GaTeSiAs (P3m1), sheet, 3 layers; r2SCAN+D3(BJ) (remark: doubtful); valence band maximum below the vacuum level 5.42 eV
Zn2CdS2Se(11-20) surface (R3m, #160), slab thickness = 5.9 Å; LDA; valence band maximum below the vacuum level 6.19 eV
MgCaSrP2, (110) film, slab thickness of about 8 Å, indexed in the ordered cell, Ca atoms nearest the surface replaced with Ba; MGGAC; valence band maximum below the vacuum level 2.44 eV
Li5CuO4, (100) film, about 10 Å thick (on the ordered crystal's own axes), with K for the outermost Li; r2SCAN; valence band maximum below the vacuum level 1.22 eV
Fr2ThI6 (P-3m1), (10-10) surface, 21.8 Å film; r2SCAN; valence band maximum below the vacuum level 5.82 eV
AgYSrSSe2(110) surface (Cmcm, #63), slab thickness = 7.8 Å; r2SCAN+rVV10; valence band maximum below the vacuum level 5.30 eV
HgNaCsTe2(100) surface (I-4m2, #119), slab thickness = 9.5 Å; HISS+SOC; valence band maximum below the vacuum level 4.67 eV
PdSrTe(110) surface (I41md, #109), slab thickness = 9.4 Å; PBEsol; valence band maximum below the vacuum level 3.77 eV
NiSeS(001) surface (P213, #198), slab thickness = 5.7 Å; r2SCAN+rVV10; valence band maximum below the vacuum level 5.20 eV
TaCo2Al (Fm-3m), (110) surface, 4.2 Å film; HISS; valence band maximum below the vacuum level 5.10 eV
Rb4SSe (P4/mmm), (101) surface, 18.0 Å film; LDA; valence band maximum below the vacuum level 3.25 eV
SnZrTe4(110) surface (Imma, #74), slab thickness = 11.2 Å; HSEsol (remark: doubtful: this k-mesh is coarse for a metal); valence band maximum below the vacuum level 5.76 eV
potassium chloroaurate (KAuCl4) (P21/c, #14), (001) surface, slab thickness = 18.1 Å; r2SCAN-L; valence band maximum below the vacuum level 6.50 eV
ordered In0.5Al0.5As0.5Sb0.5(110) surface (Pmn21, #31), slab thickness = 3.7 Å; SCAN; valence band maximum below the vacuum level 5.40 eV
actinium oxybromide (AcOBr) (P4/nmm, #129), (100) surface, slab thickness = 8.5 Å; HSE06; valence band maximum below the vacuum level 6.29 eV
vanadium(III) nitride (VN) (I41md, #109), (110) surface, slab thickness = 4.7 Å; r2SCAN; valence band maximum below the vacuum level 3.33 eV
CsHg2GaSe4 (I222), (001) surface, 13.7 Å film; r2SCAN; valence band maximum below the vacuum level 5.75 eV
InAl2As3 (Cmc21), (110) surface, 12.3 Å film; WC; valence band maximum below the vacuum level 5.13 eV
Ag2RbCl3(100) surface (Immm, #71), slab thickness = 8.5 Å; HSEsol; valence band maximum below the vacuum level 6.30 eV
CdBa2B2O6, (100) film, around 8 Å in thickness; PBEsol+SOC; valence band maximum below the vacuum level 4.24 eV
SnH2F2 (P21, #4), sheet, 1 ML; HSE06+D3(BJ); valence band maximum below the vacuum level 6.72 eV
VTa2O6(010) surface (C2/m, #12), slab thickness = 3.7 Å; r2SCAN; valence band maximum below the vacuum level 3.78 eV
ordered Hf0.8Zr0.2S1.6Te0.4, neutral Zr antisite on the Hf site (Zr(Hf)) (5-fold site) in a sheet, supercell of 30 atoms; r2SCAN; valence band maximum below the vacuum level 5.36 eV
CdBaS2(001) surface (Pnma, #62), slab thickness = 13.8 Å; HSE06; valence band maximum below the vacuum level 6.46 eV
MgCdHg3Te5 (Imm2), (010) surface, 9.2 Å film; r2SCAN; valence band maximum below the vacuum level 5.37 eV
Ge2SnF8, sheet; HSE06; valence band maximum below the vacuum level 7.98 eV
plumbous oxide (PbO) (P63mc, #186), sheet, 1 ML; TASK; valence band maximum below the vacuum level 4.59 eV
PtSe2Br2, sheet; HISS; valence band maximum below the vacuum level 6.86 eV
CsGeBiBr6 (P312), (11-20) surface, 10.9 Å film; PBEsol; valence band maximum below the vacuum level 6.30 eV
BaNiF6 (R-3m), (11-20) surface, 11.0 Å film; r2SCAN+rVV10; valence band maximum below the vacuum level 8.94 eV
KBiSSe (R3m), (11-20) surface, 10.4 Å film; PBEsol; valence band maximum below the vacuum level 4.49 eV
Ag2CdGeSeTe3 (Cm), (010) surface, 8.8 Å film; r2SCAN; valence band maximum below the vacuum level 5.45 eV